Calculated properties

* BaSi in Pnma, (010) surface, 10.2 Å film: DFT (PBEsol) surface energy 0.7 J m⁻²